* IrSn (P3̄m1), substitutional Al impurity at the Sn site, 1 in 18: r2SCAN average DOS within approximately ±0.4 eV of the Fermi level 0.388 states/eV per atom
* LaYMn₄Si₄ (P4/mmm): r2SCAN (remark: doubtful: the run may have ended in a false, metastable or unconverged electronic or spin state) average DOS within approximately ±0.4 eV of the Fermi level 0.571 states/eV per atom, spin polarization near E_F -30.03 %, maximum atom-resolved spin moment 2.471 μB
* RuPdGa2 (Cmmm): SG4 average DOS within approximately ±0.4 eV of the Fermi level 0.292 states/eV per atom
* Zr2NbPt9 (P4/mmm): LDA (remark: doubtful: the average over energy may be far from the value at the Fermi level itself, and can even change the other way) average DOS within approximately ±0.4 eV of the Fermi level 0.703 states/eV per atom
* Co₅Cu₂Al₇ (P4/mmm), substitutional Zn impurity at the Al site (site 1 of 4), 7.14% Zn: BEEF-vdW average DOS within approximately ±0.4 eV of the Fermi level 0.412 states/eV per atom
* Zr₃IrCoNiAl₃ (P3), neutral Ir antisite on the Zr site, 27-atom cell: r²SCAN+SOC average DOS within approximately ±0.4 eV of the Fermi level 0.549 states/eV per atom
* Ru₃CuNiAl₅ (Pm): r2SCAN average DOS within approximately ±0.4 eV of the Fermi level 0.261 states/eV per atom
* Mn3Fe6PdNi2 (P4mm), Ge substituting for Ni (next to 8 Fe and 4 Mn), 1 in 8: r2SCAN average DOS within approximately ±0.4 eV of the Fermi level 0.601 states/eV per atom, spin polarization near E_F -49.11 %, maximum atom-resolved spin moment 3.610 μB